First-principles data

clean W(110), ordered monolayer of the thiol C8H18S (R-SH → RS* + ½ H2, R = octyl), molecular coverage 4.72 nm⁻², 1 per periodic cell by rev-vdW-DF2 → number of tail bonds in the gauche conformation 0 per cell, mean number of adsorbate–substrate bonds 3 per molecule, mean molecule–substrate sulfur–tungsten bond distance 2.50 Å
gaseous N(OH), name: hydroxonitrogen by ωB97M-V without VV10//ωB97X-D3(BJ) (remark: not checked against measurements) → average static electronic dipole polarizability 2.20 Å^3